Q: What does HSEsol give for a (101)-oriented surface of Hf4InSn (P4/mcc) (t_film = 6.5 Å)?
A: The density of states within about 0.2 eV of the Fermi energy is 0.656 states/eV per atom.

Q: What does r2SCAN give for RhPtCu4 (P4/mmm)?
A: The density of states within about 0.2 eV of the Fermi energy is 0.722 states/eV per atom.

Task: estimate the LDA result for a (111)-oriented surface of L12 titanium trialuminide (t_film = 11.4 Å).
Answer: density of states within about 0.2 eV of the Fermi energy 0.398 states/eV per atom

Task: estimate the PBEsol result for the (100) surface of HfCoSi3 (Cmmm) (3.8 Å film).
Answer: density of states within about 0.2 eV of the Fermi energy 0.831 states/eV per atom